We ran r2SCAN meta-GGA on the (113) surface of Sc2PdAl8 [P4/mmm] and found that its surface energy is 1.30 J/m2.
When K4Au8Ga [C2/m, No. 12] is calculated with r2SCAN meta-GGA, the formation energy is -0.38 eV/atom.